the gas-phase reaction GaEt3(NHMe2) → GaEt3 + HNMe2 | a collision-limit estimate on ωB97M-V//PBE0-D3(BJ) (remark: not checked against measurements) | upper-limit estimate of log10(k_∞ / s⁻¹) at T = 200 °C 9.3 | upper-limit estimate of log10(k_∞ / s⁻¹) at T = 300 °C 10.9 | upper-limit estimate of log10(k_∞ / s⁻¹) at T = 400 °C 12.0
wurtzite-type AlN with gallium substituted on 8.33% and gadolinium on 8.33% of the cation sites, fully relaxed, single Al40Ga4Gd4N48 SQS | DFT (LDA) (remark: the same calculation in r2SCAN+rVV10 missed its lab check) | basal-plane high-frequency permittivity ε_∞,11, 3 ∥ c 4.97 | ε∞ (E ∥ c) 5.10
H solute at the Σ13(320)[001] symmetric tilt grain boundary of fcc Cu, solute concentration per unit boundary area: 1.45 nm⁻² | DFT-PBEsol (remark: the same calculation in r2SCAN missed its lab check) | E_seg at the most stable site (reference: most stable site in bulk Cu, negative = bound) -0.25 eV
the gas-phase reaction Rh(thd)(CO)2 + H2 → RhH(CO)2 + Hthd, thd: 2,2,6,6-tetramethyl-3,5-heptanedionato | PBE0-D3(BJ)//ωB97M-V (remark: not checked against measurements; the saddle lies below the separated products; oxidative addition wasn't searched) | single-step enthalpy of the transition state relative to separated reactants at 298 K 110.3 kJ mol⁻¹
low-density amorphous InGaZnO4 (5.53 g/cm³), O atom (bonded to 2 Ga and 1 Zn; 3.27 Å from the defect) at an O vacancy (charge +2; the missing O was bonded to 1 In, 1 Ga and 2 Zn; nearest metals Ga at 2.4 Å, In at 2.5 Å, Zn at 2.5 Å, Zn at 2.8 Å and Ga at 3.2 Å) | HSE06 on r²SCAN geometries (remark: such values missed their lab check; a learned potential made the glass) | NQCC C_Q for ¹⁷O 4.97 MHz
antipolar Pbca Hf0.5Zr0.5O2 (001) slab in vacuum (6 cation layers), indexed on a 10.0 × 5.2 × 5.1 Å cell, Hf and Zr in alternate planes, in-plane lattice relaxed, with areas as cut, bare | r²SCAN+rVV10 (remark: not checked against measurements) | out-of-plane distance between metal-ion layers 1 and 2, numbered from each free surface and averaged over the two 2.499 Å | out-of-plane distance between metal-ion layers 2 and 3, numbered from each free surface and averaged over the two 2.540 Å | out-of-plane distance between metal-ion layers 3 and 4, numbered from each free surface and averaged over the two 2.535 Å
pristine ruthenium (0001) substrate, surface Ru atom (bonded to 9 Ru, and to O of the adsorbate; level with the adsorbate-free surface's top heavy atom) beside reacted WOCl4 (split into Cl3OW (on Ru) and Cl (on Ru)), areal coverage of 0.99 per square nanometer | PBEsol ΔSCF on r²SCAN+rVV10 geometries (remark: its lab check passed, but had no case like this; other products may be lower) | Ru 3d5/2 XPS peak position on a Fermi-referenced binding-energy scale calibrated with one measured line 279.94 eV | Ru 3d5/2 binding energy shift relative to the substrate peak -0.05 eV
aqueous Ge(OH)3-Cl + H3PO4 reaction (Ge-Cl cleavage), 3 additional explicit water molecules, 1 M etchant, associative mechanism | PBE0-D3(BJ)/SMD//B3LYP-D4 (remark: this method missed its lab check) | G_rel of the product complex (25 °C, reference: infinitely separated reactants) 7.0 kJ mol⁻¹
gas-phase dissociative ionization e⁻ + ZnEt(vinyl) → ZnEt⁺ + C2H3 + 2 e⁻ | PBE0-D3(BJ)//ωB97X-D3(BJ) (remark: not checked against measurements) | thermochemical reaction threshold ΔE(0 K) 10.25 eV
interstitial oxygen in amorphous indium gallium zinc oxide (In:Ga:Zn = 5:1:6), at a site where it rests at charge 0 as a peroxide ion, with O bonded to Zn at 2.05 Å, Zn at 2.16 Å, In at 2.22 Å, and O bonded to Zn at 1.94 Å, Zn at 2.24 Å, In at 2.32 Å, Zn at 2.46 Å, Fermi level at the conduction band minimum, against ½O2 | HSE06 (relaxed in HSE06) (remark: a learned potential made the glass; not checked against measurements, and a related check on crystals missed; one site in one model) | ΔE_f (charge 0) 0.97 eV | ΔE_f (charge -1) 0.74 eV | ΔE_f (charge -2) -0.48 eV
wurtzite AlN with Zn on 12.5% of the cation sites and Mo on 4.17% of the cation sites, stress-free, one quasi-random Al40Zn6Mo2N48 cell, uniform polarization reversal through the layered hexagonal structure | HSE06 on r²SCAN+rVV10 geometries (remark: not checked against measurements; a structure has almost no gap, so the k-mesh may be too coarse) | barrier height for polarization switching 188.4 meV per formula unit
pristine Si(001)(2×1), band of the Si-Si stretch of Si bonded to two Cl and two Si (mixed with the motion of the slab's own bonds; the lower in wavenumber of 2 such; one mode per cell) at the reacting site after the step SiCl2(g) → SiCl2* (at the two atoms of one dimer (bare Si and bare Si)), cell covering 2.4 square nanometres | rev-vdW-DF2 (remark: the product may have lower forms) | mean internuclear distance r of the bonds taking part in the stretch 2.331 Å